Calculated properties

scalar-relativistic Hartree-Fock gives the Y–Pd pair (neutral atoms, isolated) (b = 0 trajectory on the lowest electronic state found, as a function of relative translational energy) (remark: not checked against measurements) a distance of closest approach (at 1 eV) of 1.961 Å, a distance of closest approach (at 3 eV) of 1.824 Å, a distance of closest approach (at 10 eV) of 1.616 Å, a distance of closest approach (at 30 eV) of 1.394 Å, a distance of closest approach (at 100 eV) of 1.136 Å and a distance of closest approach (at 300 eV) of 0.912 Å. scalar-relativistic PBE0 predicts that the B–O pair (neutral atoms, isolated) (b = 0 trajectory on the lowest electronic state found, as a function of relative translational energy) (remark: not checked against measurements) has a distance of closest approach (at 1000 eV) of 0.1994 Å and a distance of closest approach (at 3000 eV) of 0.1053 Å. scalar-relativistic LDA predicts that the As–Pd pair (neutral atoms, isolated) (b = 0 trajectory on the lowest electronic state found, as a function of relative translational energy) (remark: not checked against measurements) has a distance of closest approach (at 1000 eV) of 0.632 Å and a distance of closest approach (at 3000 eV) of 0.4573 Å. scalar-relativistic PBE0 gives the Be–La pair (neutral atoms, isolated) (b = 0 trajectory on the lowest electronic state found, as a function of relative translational energy) (remark: not checked against measurements) a distance of closest approach (at 1 eV) of 1.914 Å, a distance of closest approach (at 3 eV) of 1.715 Å, a distance of closest approach (at 10 eV) of 1.401 Å, a distance of closest approach (at 30 eV) of 1.139 Å, a distance of closest approach (at 100 eV) of 0.837 Å and a distance of closest approach (at 300 eV) of 0.598 Å. scalar-relativistic MP2 gives the Li–Fe pair (neutral atoms, isolated) (b = 0 trajectory on the lowest electronic state found, as a function of relative translational energy) (remark: not checked against measurements) a distance of closest approach (at 1 eV) of 1.573 Å, a distance of closest approach (at 3 eV) of 1.352 Å, a distance of closest approach (at 10 eV) of 1.060 Å, a distance of closest approach (at 30 eV) of 0.837 Å, a distance of closest approach (at 100 eV) of 0.609 Å and a distance of closest approach (at 300 eV) of 0.4159 Å. scalar-relativistic PBE0 predicts that the Mn–Cs pair (neutral atoms, isolated) (b = 0 trajectory on the lowest electronic state found, as a function of relative translational energy) (remark: not checked against measurements) has a distance of closest approach (at 1 eV) of 2.561 Å, a distance of closest approach (at 3 eV) of 2.108 Å, a distance of closest approach (at 10 eV) of 1.715 Å, a distance of closest approach (at 30 eV) of 1.416 Å, a distance of closest approach (at 100 eV) of 1.115 Å and a distance of closest approach (at 300 eV) of 0.868 Å. scalar-relativistic Hartree-Fock gives the Si–Hg pair (neutral atoms, isolated) (b = 0 trajectory on the lowest electronic state found, as a function of relative translational energy) (remark: not checked against measurements) a distance of closest approach (at 1 eV) of 2.150 Å, a distance of closest approach (at 3 eV) of 1.914 Å, a distance of closest approach (at 10 eV) of 1.625 Å, a distance of closest approach (at 30 eV) of 1.352 Å, a distance of closest approach (at 100 eV) of 1.068 Å and a distance of closest approach (at 300 eV) of 0.829 Å. scalar-relativistic Hartree-Fock gives the Zn–Bi pair (neutral atoms, isolated) (b = 0 trajectory on the lowest electronic state found, as a function of relative translational energy) (remark: not checked against measurements; lacks spin-orbit coupling, which matters here) a distance of closest approach (at 1 eV) of 2.379 Å, a distance of closest approach (at 3 eV) of 2.090 Å, a distance of closest approach (at 10 eV) of 1.743 Å, a distance of closest approach (at 30 eV) of 1.454 Å and a distance of closest approach (at 100 eV) of 1.167 Å.